First-principles data

When Fr2Mg3H8 in C2/m is calculated with r2SCAN+SOC, the spin splitting ΔEVB is 0.00 meV, the spin-splitting coefficient αVB is 0.00 eV Å, the conduction-band spin splitting is 0.00 meV and the SOC-induced spin-splitting parameter α (conduction band) is 0.00 eV Å.
When LiAcOTe in P4/nmm is calculated with r2SCAN+SOC, the spin splitting ΔEVB is 0.00 meV, the spin-splitting coefficient αVB is 0.00 eV Å, the conduction-band spin splitting is 0.00 meV and the SOC-induced spin-splitting parameter α (conduction band) is 0.00 eV Å.
When Rb2Sr(TeO3)2 in R-3m is calculated with r2SCAN+SOC, the spin splitting ΔEVB is 0.00 meV, the spin-splitting coefficient αVB is 0.00 eV Å, the conduction-band spin splitting is 0.00 meV and the SOC-induced spin-splitting parameter α (conduction band) is 0.00 eV Å.
When K2Cu2HgBr6 in C2/m is calculated with r2SCAN+SOC, the spin splitting ΔEVB is 0.00 meV, the spin-splitting coefficient αVB is 0.00 eV Å, the conduction-band spin splitting is 0.00 meV and the SOC-induced spin-splitting parameter α (conduction band) is 0.00 eV Å.